DFT (PBEsol) predicts that InCu3O2 (space group R-3m, No. 166) (+1.2% isotropic strain within the (0001) plane) has a frequency of the lowest Γ-point optical mode (negative values denote imaginary frequencies) of 73.72 cm^-1.
DFT (PBE) gives HfCoNiSi2 (space group I-4m2) a DOS within ~0.2 eV of E_F of 0.596 states/eV per atom, a spin polarisation in the vicinity of the Fermi level of 2.12 % and a largest local magnetic moment (spin contribution) of 0.503 μB.
MACE-MPA-0 (machine-learned potential) predicts that Li2SO4 (space group Cmcm) has a ΔH_f of -2.01 eV atom⁻¹. Measurements on Li2SO4 (monoclinic, P21/c) find a formation enthalpy of -1436 kJ/mol, or -2.126 eV/atom.
DFT (PBE) gives LaScAl2O6 (space group I-42m, No. 121) (remark: doubtful: it includes the strain energy of another functional's geometry) a ΔH_f of -3.15 eV atom⁻¹.
PW91 predicts that NbVC2 (space group R-3m, No. 166) has a DOS within ~0.2 eV of E_F of 0.449 states/eV per atom and an average Fermi velocity of 4.685 10⁵ m/s.
DFT (PBEsol) predicts that WAs2 (space group P6222, No. 180) has a cell volume per atom of 15.9 Å3/atom.
SevenNet-l3i5 (machine-learned potential) predicts that AlB2-type NbB2 (space group P6/mmm) has a cell volume per atom of 9.4 Å3/atom.
PET-OMat-S (machine-learned potential) predicts that ScTlS2 (space group P63/mmc) (-1.2% biaxial strain in the (10-10) plane) has a strain energy per atom of 2.257 meV per atom and a mean in-plane stress (negative in compression) of -1.287 GPa.
DFT (PBE) gives ZrSi4GeN8 (space group I-4, No. 82) a conduction-band effective mass of 0.46 m_e.
DFT-LDA gives MgCdZn4O6 (space group P3m1, No. 156) ([1-100] axis strained by +1.5%, remaining dimensions unchanged) (remark: doubtful: the gap is so narrow that the bands may be inverted) a conduction-band effective mass of 0.13 m_e.
DFT-LDA gives W3AlC2 (space group P63/mmc, No. 194) a cell volume per atom of 12.1 Å3/atom.
HSE06 hybrid DFT gives ordered Hf0.5Zr0.5I4 (space group P2, No. 3) a calculated band gap of 2.62 eV.
LDA+U predicts that BiMn2ScO6 (space group R3) (-0.8% biaxial strain in the (0001) plane) has a largest local magnetic moment (spin contribution) of 4.349 μB, a strain energy per atom of 1.522 meV per atom and a mean in-plane stress (negative in compression) of -2.569 GPa.
PET-OMat-S (machine-learned potential) gives Fe2Co3Ni3 (space group Pmmm, No. 47) a G_VRH of 87.48 GPa and an isotropic Young's modulus in the Voigt–Reuss–Hill (VRH) scheme of 226.1 GPa.
DFT (PBEsol) gives Fe2Pt3Pd3 (space group P4mm, No. 99) (+1.6% isotropic strain within the (001) plane) an a-axis lattice constant of 3.901 Å, a unit-cell parameter c of 7.525 Å, a density of 14.73 g/cm3, a mean nearest-neighbour distance of 2.703 Å, a shortest Pd–neighbor distance in the first coordination shell of 2.699 Å and a distance from Pd to its farthest first-shell neighbor of 2.759 Å.
r2SCAN meta-GGA predicts that NiAs-type AlP (space group P63/mmc) (remark: without LO-TO splitting) has a highest optical phonon frequency at Γ of 456 cm^-1.
DFT (PBE) gives CoNi2GeAl2 (space group P4mm, No. 99) an a-axis lattice constant of 2.907 Å, a unit-cell parameter c of 8.672 Å, a density of 6.864 g/cm3, a mean nearest-neighbour distance of 2.498 Å, a shortest Ni–neighbor distance in the first coordination shell of 2.505 Å and a distance from Ni to its farthest first-shell neighbor of 2.916 Å.
DFT-LDA gives open-framework Si (Si24) an isotropic aggregate V_P of 8.128 km/s, a transverse sound velocity v_t of the polycrystalline aggregate of 4.611 km/s and an elastic-constant Debye temperature T_D of 549.3 K. In experiments on Si (Fd-3m), the longitudinal speed of sound is 8600 m/s. In experiments on Si (diamond, Fd-3m), the transverse speed of sound is 5845 m/s (298 K). In experiments on Si (phase not stated), the Debye temperature is 658 K (1 to 100 K, calorimetric).
PBE+D3(BJ) gives orthorhombic Ba2LaCu3O7 (uniaxial strain ε = +2% along [001]) (remark: doubtful) a DOS within ~0.4 eV of E_F of 0.346 states/eV per atom.
r2SCAN meta-GGA predicts that LaYTa2O8 (space group C2, No. 5) (+1.5% biaxial (001) strain at constant perpendicular cell length) has a strain energy per atom of 5.348 meV per atom and a mean in-plane stress (negative in compression) of 4.199 GPa.
DFT (PBE) predicts that ordered In0.5Ga0.5N (space group P3m1, No. 156) (uniaxial strain ε = +2.4% along [1-100]) has a cell volume per atom of 14.1 Å3/atom.
PBE0@PBE gives BaSnZr2O6 (space group Pmm2) (+1% biaxial strain in the (001) plane) a calculated band gap of 4.78 eV.
r2SCAN meta-GGA gives V6CoCu (space group P-6m2, No. 187) a net spin moment of 0.56 μ_B/atom.
LDA (VWN) gives TaSi2 (space group P6222) (on the lattice of TaGe2) a DOS within ~0.2 eV of E_F of 0.391 states/eV per atom.